Computed values

## Pca2_1 HfO2:(Y,Ti) with 12.5% Y and 6.25% Ti on the cation sublattice and 3.12% charge-compensating V_O on the O sublattice, fully relaxed, single Hf26Y4Ti2O62 SQS
r2SCAN+rVV10 results
remark: the polar phase is strongly distorted
average effective coordination number of O: 3.3
d_mean(O), bond length: 2.125 angstrom

## polar orthorhombic (Pca21) Hf0.5Zr0.5O2 with La on 6.25% of the cation sites and compensating vacancies on 1.56% of the O sites, stress-free, one quasi-random Hf15Zr15La2O63 cell
r2SCAN+rVV10 results
average effective coordination number of O: 3.3
d_mean(O), bond length: 2.141 angstrom

## Er-substituted polar orthorhombic Hf0.5Zr0.5O2 with Er on 6.25% of cation sites and 1.56% of the O sites vacant to compensate it, (001) film, ε_xx = ε_yy = -2%, single SQS cell (Hf15Zr15Er2O63)
r2SCAN+rVV10 results
average effective coordination number of O: 3.4
d_mean(O), bond length: 2.124 angstrom

## Lu-doped m-Hf0.5Zr0.5O2 (P21/c), 6.25 cat% Lu, with 1.56% compensating O vacancies, polar-phase (001) in-plane lattice, ε_∥ = -2%, this phase in its lowest-energy epitaxial orientation, single quasirandom Hf15Zr15Lu2O63 supercell
r2SCAN+rVV10 results
average effective coordination number of O: 3.4
d_mean(O), bond length: 2.117 angstrom

## lanthanum- and niobium-codoped HfO2, space group Pbcn (No. 60), cation-site fractions 3.12% La and 3.12% Nb, fully relaxed, single Hf30LaNbO64 SQS
r2SCAN+rVV10 results
average effective coordination number of O: 2.9
d_mean(O), bond length: 2.080 angstrom

## Bi-doped antipolar orthorhombic Pbca Hf0.5Zr0.5O2 with 18.8% Bi on the cation sites and 4.69% charge-compensating O vacancies on the O sites, fully relaxed, single Hf13Zr13Bi6O61 SQS
r2SCAN+rVV10 results
average effective coordination number of O: 3.3
d_mean(O), bond length: 2.148 angstrom

## wurtzite ZnO with Li on 8.33% of the cation sites and In on 8.33% of the cation sites, stress-free, one quasi-random Zn40Li4In4O48 cell
r2SCAN+rVV10 results
average effective coordination number of O: 4.0
d_mean(O), bond length: 1.977 angstrom

## monoclinic (P21/c) Hf0.5Zr0.5O2 with P on 12.5% of the cation sites and compensating vacancies on 3.12% of the cation sites, stress-free, one quasi-random Zr14Hf13P4O64 cell
r2SCAN+rVV10 results
average effective coordination number of O: 2.6
d_mean(O), bond length: 1.979 angstrom

## orthorhombic antipolar HfO2 (space group No. 61, Pbca) containing gadolinium on 3.12% and tantalum on 3.12% of its cation sites, fully relaxed, single Hf30GdTaO64 SQS
r2SCAN+rVV10 results
average effective coordination number of O: 3.4
d_mean(O), bond length: 2.131 angstrom

## orthorhombic antipolar HfO2 (space group No. 61, Pbca) containing indium on 3.12% and niobium on 3.12% of its cation sites, fully relaxed, single Hf30InNbO64 SQS
r2SCAN+rVV10 results
average effective coordination number of O: 3.4
d_mean(O), bond length: 2.130 angstrom

## Ga-doped m-Hf0.5Zr0.5O2 (P21/c), 12.5 cat% Ga, with 3.12% compensating O vacancies, fully relaxed, single Hf14Zr14Ga4O62 SQS
r2SCAN+rVV10 results
average effective coordination number of O: 3.3
d_mean(O), bond length: 2.102 angstrom

## Sc-substituted polar orthorhombic Hf0.5Zr0.5O2 with Sc on 12.5% of cation sites and 3.12% of the O sites vacant to compensate it, (001) film, ε_xx = ε_yy = 0%, single SQS cell (Hf14Zr14Sc4O62)
r2SCAN+rVV10 results
average effective coordination number of O: 3.4
d_mean(O), bond length: 2.133 angstrom

## P21/c ZrO2 with 3.12% of the cations replaced by La and 3.12% by Nb, fully relaxed, single Zr30LaNbO64 SQS
r2SCAN+rVV10 results
average effective coordination number of O: 3.4
d_mean(O), bond length: 2.143 angstrom

## Ce-doped monoclinic Hf0.5Zr0.5O2 (P21/c) with 9.38% of cation sites substituted, fully relaxed, single Zr15Hf14Ce3O64 SQS
r2SCAN+rVV10 results
average effective coordination number of O: 3.4
d_mean(O), bond length: 2.148 angstrom

## Gd-doped m-Hf0.5Zr0.5O2 (P21/c), 12.5 cat% Gd, with 3.12% compensating O vacancies, polar-phase (001) in-plane lattice, ε_∥ = 0%, this phase in its lowest-energy epitaxial orientation, single quasirandom Hf14Zr14Gd4O62 supercell
r2SCAN+rVV10 results
average effective coordination number of O: 3.3
d_mean(O), bond length: 2.140 angstrom

## Pca2_1 ZrO2:(Y,Ti) with 12.5% Y and 6.25% Ti on the cation sublattice and 3.12% charge-compensating V_O on the O sublattice, fully relaxed, single Zr26Y4Ti2O62 SQS
r2SCAN+rVV10 results
remark: the polar phase is strongly distorted
average effective coordination number of O: 3.3
d_mean(O), bond length: 2.137 angstrom

## Ce-substituted Pca2₁ Hf0.5Zr0.5O2, 12.5% of cation sites, (111) film, ε_xx = ε_yy = 0%, single SQS cell (Hf14Zr14Ce4O64)
r2SCAN+rVV10 results
average effective coordination number of O: 3.4
d_mean(O), bond length: 2.154 angstrom

## Sc-doped m-Hf0.5Zr0.5O2 (P21/c), 6.25 cat% Sc, with 1.56% compensating O vacancies, polar-phase (111) in-plane lattice, ε_∥ = -1%, this phase in its lowest-energy epitaxial orientation, single quasirandom Hf15Zr15Sc2O63 supercell
r2SCAN+rVV10 results
remark: the monoclinic phase is strongly distorted
average effective coordination number of O: 3.3
d_mean(O), bond length: 2.123 angstrom

## Si-doped monoclinic Hf0.5Zr0.5O2 (P21/c) with 18.8% of cation sites substituted, fully relaxed, single Hf13Zr13Si6O64 SQS
r2SCAN+rVV10 results
remark: the monoclinic phase is strongly distorted
average effective coordination number of O: 2.6
d_mean(O), bond length: 1.978 angstrom

## Si-doped monoclinic Hf0.5Zr0.5O2 (P21/c) with 3.12% of cation sites doped and uncompensated O vacancies on 1.56% of O sites, fully relaxed, single Zr16Hf15SiO63 SQS
r2SCAN+rVV10 results
average effective coordination number of O: 3.3
d_mean(O), bond length: 2.109 angstrom

## wurtzite Al0.83Sc0.17N with O on 6.25% of the anion sites and compensating vacancies on 2.08% of the cation sites, stress-free, one quasi-random Al39Sc8N45O3 cell
r2SCAN+rVV10 results
average effective coordination number of O: 2.8
d_mean(O), bond length: 1.837 angstrom

## Mg-doped antipolar orthorhombic Pbca Hf0.5Zr0.5O2 with 3.12% Mg on the cation sites and 1.56% charge-compensating O vacancies on the O sites, polar-phase (111) in-plane lattice, ε_∥ = +3%, this phase in its lowest-energy epitaxial orientation, single quasirandom Zr16Hf15MgO63 supercell
r2SCAN+rVV10 results
average effective coordination number of O: 3.4
d_mean(O), bond length: 2.156 angstrom

## Y-doped antipolar orthorhombic Pbca Hf0.5Zr0.5O2 with 6.25% Y on the cation sites and 1.56% charge-compensating O vacancies on the O sites, polar-phase (111) in-plane lattice, ε_∥ = +1%, this phase in its lowest-energy epitaxial orientation, single quasirandom Hf15Zr15Y2O63 supercell
r2SCAN+rVV10 results
average effective coordination number of O: 3.4
d_mean(O), bond length: 2.150 angstrom

## Co-doped antipolar orthorhombic Pbca Hf0.5Zr0.5O2 with 3.12% Co on the cation sites and 1.56% charge-compensating O vacancies on the O sites, fully relaxed, single Zr16Hf15CoO63 SQS
r2SCAN+rVV10 results
average effective coordination number of O: 3.4
d_mean(O), bond length: 2.136 angstrom